{"formula": "Pd6Au3In", "sg": "P21/m", "xc": "r2SCAN", "ω_p [eV]": 4.47, "Fermi-surface rms average of v_F [×10⁵ m/s]": 4.93, "product of resistivity and mean free path [×10⁻¹⁶ Ω m²]": 14.2, "min. plasma freq. [eV]": 4.22, "maximum plasma energy ħω_p [eV]": 4.72, "electrical resistivity times electron mean free path (ρ·λ) for transport along the best axis [×10⁻¹⁶ Ω m²]": 13.0}
{"formula": "monoclinic Pd₈Pt₂In", "sg": "C2/m", "xc": "r2SCAN", "reflectance (λ = 450 nm) [%]": 64, "reflectance (λ = 550 nm) [%]": 68, "reflectance (λ = 633 nm) [%]": 72, "reflectance (λ = 650 nm) [%]": 72}
{"formula": "cubic Er₆Zn₂₃Ge", "sg": "Fm3̄m", "xc": "r2SCAN", "remark": "metallic, and in good metals electrons carry most of the heat", "Pugh's ductility index (B/G)": 1.88, "longitudinal wave speed c_L [km s⁻¹]": 4.19, "transverse acoustic velocity [km s⁻¹]": 2.34, "mean sound speed [km s⁻¹]": 2.61, "Debye temperature θ_D [K]": 303, "theoretical minimum κ_L [W m-1 K-1]": 0.76}
{"formula": "LaVSi3", "sg": "P63/mmc", "xc": "r2SCAN", "ε″ (interband, 3 eV)": 23, "ε″ (interband, 5 eV)": 14}
{"formula": "antiperovskite MgCo₃C", "sg": "Pm3̄m", "xc": "r2SCAN", "spectral position of the reflectivity minimum [nm]": 520, "R at the reflectance dip [%]": 50}
{"formula": "tetragonal MnFePd₆", "sg": "P4/mmm", "xc": "r2SCAN + SOC", "MAE per unit volume [MJ/m³]": -0.047, "MAE [meV per magnetic atom]": -0.017, "spin-only saturation magnetization μ₀M_s [T]": 0.93}
{"formula": "rhombohedral CsBiCo₂Cl₈", "sg": "R3̄", "xc": "r2SCAN+U+rVV10", "m* of holes parallel to the (001) plane [m_e]": 14, "hole effective mass along the c axis [m_e]": 33}
{"formula": "monoclinic Y₂Zr₄Al₃N₃", "sg": "C2/c", "xc": "r2SCAN", "Y 4d PDOS per atom integrated over occupied states": 1.8, "Y 4d-band center vs. E_F (occupied states) [eV]": -2.63, "Zr 4d PDOS per atom integrated over occupied states": 2.8, "Zr 4d-band center vs. E_F (occupied states) [eV]": -2.78, "Al 3p PDOS per atom integrated over occupied states": 2.4, "Al 3p-band center vs. E_F (occupied states) [eV]": -2.64}
{"formula": "triclinic C₈H₉Cl₂NO₄", "sg": "P1̄", "xc": "r2SCAN+rVV10", "N 2p PDOS per atom integrated over occupied states": 3.9, "VBM-referenced center of mass of the occupied N 2p partial DOS [eV]": -7.60, "Cl 3p PDOS per atom integrated over occupied states": 5.0, "VBM-referenced center of mass of the occupied Cl 3p partial DOS [eV]": -3.56}
{"formula": "LaCuZnAl2", "sg": "Imm2", "xc": "r2SCAN", "CIE 1976 lightness": 79, "CIE 1976 a* coordinate": 1, "b* value": 1, "metric chroma C*_ab": 1}
{"formula": "triclinic C₁₁H₁₅NO₃", "sg": "P1̄", "xc": "r2SCAN+rVV10", "conduction-band effective mass 30° off the bc-plane normal [m_e]": 2.5, "conduction-band effective mass at 7° from [11̄1] [m_e]": 3.2, "m_e* at 20° from b [m_e]": 33}
{"formula": "tetragonal Pt₃Ag₂", "sg": "I4/mmm", "xc": "r2SCAN", "volume-specific absorption cross-section σ_abs/V of a small sphere in H₂O (400–700 nm) [μm²/μm³]": 16, "volume-specific absorption cross-section σ_abs/V of a small sphere in H₂O (700–1350 nm) [μm²/μm³]": 3.3}